InAs (space group F-43m), at 3 GPa by hybrid DFT (HSE06) → theoretical smallest direct gap 0.757 eV; vs experiment: InAs (cubic, F-43m) at ambient pressure: band gap 0.36 eV (300 K)
Zr3HfO8 (space group Pmm2, orthorhombic), under uniaxial strain of -0.8% in the [010] direction by DFT (PBEsol) → theoretical smallest direct gap 4.181 eV
HZO (HfZrO4), 2D form, in-plane uniaxial ε = +2%, ⊥ shortest lattice translation, other dimensions kept constant by HSE06@PBE → theoretical smallest direct gap 6.616 eV
WMgCd2O6 (space group I4/m, tetragonal) by PBEsol0 → theoretical smallest direct gap 3.766 eV